Computed values

At the GGA-PBE level, the (110) surface of HfTiN2 [P4/mmm] (8.8 Å film) (remark: doubtful: it includes the strain energy of another functional's geometry) shows a surface energy of 1.4 J/m².

At the LDA level, the (100) surface of t-ZrO2 (film thickness 5.3 Å) shows a surface energy of 2.0 J/m². As measured, ZrO2 (tetragonal, P42/nmc) has a mean surface energy of 0.9 J/m² (powder, nanostructure, surface enthalpy, nanocrystalline, area from XRD crystallite size, oxide melt solution calorimetry).

According to GGA-PBEsol, the (11-20) surface of CdGePAs [#160] (film thickness 6.2 Å) has a surface energy of 0.5 J/m².

According to LDA, the (001) surface of MgTiO3 [#12] (film thickness 5.9 Å) (remark: doubtful: it includes the strain energy of another functional's geometry) has a surface energy of 1.0 J/m².